Simulation summary

Task: estimate the HSE06+D3 result for triclinic C16H4F6P2Se2 in P-1 (3 GPa).
Answer: computed energy band gap 1.7 eV

Task: estimate the GW (G₀W₀@r²SCAN) result for NaKMg2BiSb in Aem2.
Answer: computed energy band gap 1.3 eV

Q: What does DFT (LDA) give for MgAl2GeO6 in P-3m1 (on the lattice of MgAl2SnO6)?
A: The computed energy band gap is 0.0 eV.

Task: estimate the DFT-HSE06 result for triclinic Cu4NbTi4W3 in P-1.
Answer: computed energy band gap 0.0 eV

Task: estimate the DFT-HSE06 result for tetragonal Mg5Se4Te in I4/m.
Answer: computed energy band gap 2.2 eV

Q: What does M06-2X give for monoclinic Ge5N8Si in Pm (sheared by +3.6% between the [001] and [010] axes)?
A: The computed energy band gap is 7.5 eV.

Task: estimate the optPBE-vdW result for monoclinic AgN4NaTa2 in C2 (C2 site ordering).
Answer: computed energy band gap 1.8 eV

Task: estimate the DD-r²SCANH result for trigonal Ag2C2CdO6 in P-3.
Answer: computed energy band gap 4.6 eV